Calculated properties

Q: What does transition-state theory on rev-vdW-DF2//r2SCAN+rVV10 give for the reaction nPrCOOH → C4H7O2* + H* (nPrCOOH = butanoic acid) on amorphous Al2O3 surface bearing 7.2 OH groups per nm² (1.11 nm² cell, gas at 10 Pa) (remark: this method missed its lab check on sticking probabilities; one patch of a glass that a learned potential made; other bonds change too; the product can fall back, so it assumes a further step that takes 1 s; the slab has a lower form)?
A: The log10 of the net turnover frequency in s⁻¹ at 150 °C, neglecting competing reactions is 0.6, the log10 of the net turnover frequency in s⁻¹ at 250 °C, neglecting competing reactions is -1.0, the log10 of the net turnover frequency in s⁻¹ at 350 °C, neglecting competing reactions is -3.2 and the log10 of the net turnover frequency in s⁻¹ at 450 °C, neglecting competing reactions is -4.8.